Calculated properties

formula  space group  method  remark  formation enthalpy [eV per atom]
WPb2  P6222  LAK  doubtful: it includes the strain energy of another functional's geometry  1.3
SiGeN2O  P21  rSCAN  doubtful: it includes the strain energy of another functional's geometry  -1.3
Sr₃CdF₈  No. 221  DFT (PBE)  -  -3.5
Ge₄TiSnO₈  No. 10  DFT (PBEsol)  -  -1.7